Compound & Space group & Theory & Calculated E$_{gap}$ [eV] \\
\hline
tetragonal CSi$_{7}$ & I$\bar{4}$2m, tetragonal & HSE06@PBE & 0.95 \\